First-principles data

[HSE06@PBE] Al1 As5 Ga7 P3 (Pm, monoclinic), ε_biax = +1% in the (001) plane: calculated energy gap = 1.7 eV
[PBE+D3(BJ)] Al2 O6 Si1 Zn1 (P3̄m1, trigonal): hole effective mass (harmonic mean over directions) = 1.369 m_e
[PBE] Ca1 Ga3 Ge3 H3 Sr2 (R3, rhombohedral): formation energy per atom = -0.5 eV/atom
[PBE] NiAs-type MnTe, ferromagnetic configuration: net spin moment = 2.0 Bohr magnetons per atom
[SevenNet-l3i5 (machine-learned potential)] Br4 Cl1 Li5 (I4/mmm, tetragonal): formation energy per atom = -1.7 eV/atom
[PBE] Al1 Ga1 In1 P3 (Imm2, orthorhombic): electron effective mass m* = 0.13 m_e
[PBE] hexagonal La₂O₂S, ε_biax = -1.2% in the (101̄0) plane: calculated energy gap = 3.1 eV
[PBE] C1 Dy1 Fe2 Si1 (Cmcm, orthorhombic): volume = 13 Å3/atom